DFT results

* Ti2V4In3C3 (No. 15): r²SCAN ⟨q_Bader⟩(Ti) 1.47 e, ⟨q_Bader⟩(V) 1.19 e, ⟨q_Bader⟩(In) -0.63 e, ⟨q_Bader⟩(C) -1.94 e
* ordered Hf0.25Zr0.25Ti0.5N (No. 10): r²SCAN ⟨q_Bader⟩(Hf) 2.11 e, ⟨q_Bader⟩(Zr) 1.99 e, ⟨q_Bader⟩(Ti) 1.79 e, ⟨q_Bader⟩(N) -1.92 e
* YTaON2 (P1): r²SCAN ⟨q_Bader⟩(Y) 2.14 e, ⟨q_Bader⟩(Ta) 2.69 e, ⟨q_Bader⟩(O) -1.41 e, ⟨q_Bader⟩(N) -1.71 e
* Rb3UPu3S8 (R-3m): r2SCAN+rVV10 ⟨q_Bader⟩(Rb) 0.81 e, ⟨q_Bader⟩(U) 2.11 e, ⟨q_Bader⟩(Pu) 1.83 e, ⟨q_Bader⟩(S) -1.25 e